## pair of neutral Si and Sb atoms in vacuum, lowest electronic state found, head-on collision, vs. center-of-mass energy
scalar-relativistic ωB97M-V results
remark: not checked against measurements
classical turning point at 1000 eV: 0.553 Å

## clean MgO(100), surface O atom (bonded to 4 Mg, and to Hf of the adsorbate; 0.5 Å above the adsorbate-free surface's top heavy atom) beside intact adsorbed HfCl4, at a coverage of 0.71/nm²
r2SCAN on r2SCAN+rVV10 geometries results
remark: a bond of the surface opens
net Bader charge of the oxygen atom in the ground state: -1.43 e
Bader charge of O with the core hole (hole charge included): -0.86 e

## OH⁻-mediated Si–N bond breaking in the Si(NH2)3-NH2 cluster model of silicon nitride in water, associative pathway, 3 additional explicit waters, etchant concentration 1 mol/L
ωB97M-V/C-PCM//B3LYP-D4 results
remark: this method missed its lab check; ωB97M-V's Si-N barriers are far below those from measured etch rates
free energy of activation ΔG_act (25 °C, max. rise from reactants or any prior minimum): 72.8 kJ mol⁻¹
common logarithm of the transition-state theory (TST) rate per bond per second in 1 molar etchant at 25 °C: 0.0

## fluorinated anatase TiO2(101), with 10.3 F per nm², reaction Ti* + 4 F* + Al(CH3)3(g) → Ti vacancy + TiF3(CH3)(g) + AlF(CH3)2(g) at a top Ti atom (originally bonded to 4 O and 2 F), surface area of 1.16 nm² per cell
HSE06-D3(BJ)//r2SCAN+rVV10 results
remark: r2SCAN+rVV10 missed its lab check on which materials etch
overall ΔE per removed atom: 3.53 eV

## copper (Cu) [Fm-3m], Be on Cu's site at the coherent twin boundary on (111)
RPBE on r2SCAN geometries results
remark: not checked against measurements
segregation energy at the site closest to the fault plane (negative = bound): -0.025 eV

## amorphous InGaZnO_x (In/Ga/Zn molar ratio 2/3/1), In atom (bonded to 5 O; 3.86 Å from the defect) at an O vacancy holding two H (charge +2; as one H on metal and a hydroxyl; the missing O was bonded to 1 In and 2 Ga; nearest metals Ga at 2.0 Å, In at 2.0 Å, Ga at 2.5 Å, Zn at 3.5 Å and Ga at 3.5 Å)
r2SCAN meta-GGA results
remark: such values missed their lab check, which had only other elements; a learned potential made the glass
¹¹⁵In NMR quadrupolar coupling parameter C_Q: 208 MHz
asymmetry parameter η of the electric field gradient tensor: 0.35

## Ni_Pd in free-standing monolayer penta-PdSe2
dielectric-dependent range-separated hybrid r2SCAN results
remark: such values missed their lab check
(0/-) CTL above the VBM: 2.59 eV
(0/-) CTL below the CBM: 0.21 eV
vacuum-aligned ε(0/-1): -3.71 eV

## Co_2 on the (101) surface of α-cristobalite SiO2 bearing 4.9 F atoms per nm², adsorption only, no surface reaction
rev-vdW-DF2 results
remark: the same calculation in r2SCAN+rVV10 missed its lab check; the flat form isn't level
energy of the heaped or upright form less the flat-lying form: 0.14 eV

## CsCl-type RuAl(110) / 4 atomic planes of rock-salt TiN(001) / CsCl-type RuAl(110) junction, written from the bottom layer up, lattice-matched with 7:10:7 surface cells, strains up to 0.9%, close-packed rows misoriented by 9° at the lower interface and 9° at the upper
r2SCAN + Landauer transport results
remark: this method missed its lab check on sharp joins of pure metals; an idealized interface; it has moments that may be an artifact; a lower structure may exist
ASR (area-specific resistance): 4.63 fΩ m²
mean electron reflection probability: 86.3 %
areal Landauer conductance: 0.1866 ×10¹⁵ S/m²

## near-interfacial V_O defect containing 2 added F atoms, a-Al2O3 on a-InGaZnO4, 0.7 Å from interface 2 on the amorphous InGaZnO4 side
HSE06 hybrid DFT results
remark: one site in one model; a metastable level; this method missed its lab check
Fermi level above the amorphous InGaZnO4 VBM at which charge states +2 and +1 have equal formation energy: 1.41 eV
Fermi level above the amorphous InGaZnO4 VBM at which charge states +1 and 0 have equal formation energy: 1.31 eV

## nickel monosilicide (NiSi) [Pnma], Al interstitial defect (Al(i))
r2SCAN meta-GGA results
remark: not checked against measurements; it pushes an atom of Ni off its site
E_sol(Al) vs. bulk Al: 2.21 eV

## gaseous MoBr⁻, anion of: molybdenum monobromide
ωB97M-V//ωB97X-D3(BJ) results
spin multiplicity of the lowest electronic state: 7

## amorphous SiO2 between Mo(110) electrodes with 1.8 more O per nm², Si atom (bonded to 2 O at 1.66 to 1.70 Å and 3 Mo at 2.63 to 2.80 Å; 3.3 Å from the defect's centre; 2.4 Å into the amorphous SiO2 from the electrode's outer plane) at Cl on O's site (2.0 Å into the amorphous SiO2 from the electrode's outer plane) in a stack
LAK ΔSCF on r2SCAN geometries results
remark: atoms' shifts narrowly missed their lab check; one small model of the interface; the stack has a lower, rebuilt form; includes a wider rearrangement of the stack; atoms move off their sites; the oxide's binding energies are probably too high
binding energy of the silicon 2p core level from the Fermi energy, calibrated using one experimental line: 100.64 eV

## fluorinated wurtzite-type ZnO(10-10) (restructured, F-bearing) after a surface HF uptake of 0.7 molecules/nm², surface area of 1.34 nm² per cell
RPBE//r2SCAN+rVV10 results
remark: a rebuilt layer, which a real surface needn't reach
ΔE_vac vs. the unmodified surface (referenced to the potential deep in the slab): -0.33 eV

## H-terminated Si(100)-(2×1) with one H per dimer atom, reaction Si-H* + B2H6 → Si-B2H5* + H2 (ligand exchange on a hydrogen-ended surface), A = 1.18 nm² per surface cell
ωB97M-V//r2SCAN+rVV10 with a CCSD(T) cluster correction results
remark: not checked against measurements; other bonds change too
energy of the separated products relative to the separated reactants: -0.01 eV
reaction energy ΔE, separated reactants → adsorbed products (before desorption): -0.07 eV
ΔE_des of the gaseous product: 0.05 eV

## rhodium aluminide (RhAl) [Pm-3m], randomly placed interstitial H atoms, c = 11.8/100 per lattice site
r2SCAN on PBEsol geometries results
density of states at the Fermi level: 0.34 states/(eV atom)